Calculated properties

Formula & Symmetry & Method & Largest spin moment on one atom [μB] & experimental value \\
\hline
Co3O4 & Fd-3m & DFT-PBEsol & 2.136 & ordered moment = 3.25 μB (for Co, 4.2 K, Co2+ site) \\